compound & symmetry & theory & result \\
\hline
BaRh$_6$Si$_4$ & #187 & DFT (r2SCAN) & 5p orbital population per Ba atom (occupied states) 5.9; occupied Ba 5p band center relative to the Fermi level -12.74 eV; 4d orbital population per Rh atom (occupied states) 8.4; occupied Rh 4d band center relative to the Fermi level -2.78 eV; 3p orbital population per Si atom (occupied states) 2.7; occupied Si 3p band center relative to the Fermi level -4.18 eV \\
Ga$_3$PTe$_3$ & #8 & r2SCAN+rVV10 & atomic volume 27.3 Å³ per atom \\